DFT results

When a ScSeS(100) slab [P2<sub>1</sub>, no. 4] (3.7 Å thick film) is calculated with hybrid DFT (HSE06) (remark: doubtful: it includes the strain energy of another functional's geometry), the E<sub>surf</sub> is 0.48 J/m2.
When a MnFeGa(110) slab [I4mm, no. 107] (9.2 Å thick film) is calculated with hybrid DFT (HSE06), the computed VBM–CBM gap is 0.00 eV.
When a 2D sheet of CoC<sub>4</sub>N<sub>2</sub>H<sub>4</sub>Cl<sub>2</sub> [Cmmm, no. 65] (3-layer-thick film) is calculated with hybrid DFT (HSE06), the magnetic moment is 0.23 μ_B/atom.
We ran hybrid DFT (HSE06) on a neutral Sn-site vacancy (V<sub>Sn</sub>) in Zr<sub>5</sub>AlSn<sub>3</sub> [P6<sub>3</sub>/mcm, no. 193] (36-atom host supercell, chemical potentials taken from the elemental phases) (remark: doubtful: it includes the strain energy of another functional's geometry) and found that its formation energy is 4.28 eV.
We ran HSE06+D3 on a 2D sheet of Mo<sub>2</sub>SSe<sub>2</sub>Te [Cm, no. 8] (2-layer-thick film) (remark: doubtful) and found that its CBM depth below vacuum is 3.91 eV.
When neutral interstitial H (H<sub>i</sub>) in CsHSe [P-1, no. 2] (36-atom host supercell, chemical potentials taken from the elemental phases) is calculated with DFT (PBEsol), the formation energy is 1.30 eV.
When the (101) surface of TaRh [P4/mmm] (13.7 Å film) is calculated with hybrid DFT (HSE06), the density of states N(E) averaged over approximately E<sub>F</sub> ± 0.2 eV is 0.515 states/eV per atom.
When a Hf<sub>2</sub>PdAu<sub>3</sub>(110) slab [P4mm, no. 99] (7.4 Å thick film) is calculated with DFT (PBEsol), the E<sub>vac</sub> − E<sub>F</sub> is 4.52 eV.